Cu2CdI4 in I-42m, no. 121 by r2SCAN+rVV10 -> cell volume per atom 32.0 Å3/atom
As in GaN by VASP (HSE06 on PBE+U geometries) -> trap level above the valence band edge 0.5868 eV, hole capture barrier ΔE_b 0.0719 eV, log10(h⁺ capture coeff.) -6.92 cm³/s
KMg2InCl6 in P4/mmm, no. 123 by DD-RSH-CAM with spin-orbit coupling -> calculated DD-RSH-CAM direct–fundamental gap difference E_g,dir − E_g 0.00 eV
C15 ZrW2 (110) by DFT (PBE) -> γ_surf 2.97 J/m2